r2SCAN+D3(BJ) predicts that CuRuTa2 in P4mm, #99 has a formation energy of -0.14 eV per atom.
PBEsol gives AlAuSc in P6_3mc, #186 a formation energy of -0.77 eV per atom.